DFT results

Crystal	Space group	Theory	net magnetic moment μ [Bohr magnetons per atom]
Fe2Pd2Ni3	C2/m	r²SCAN	1.26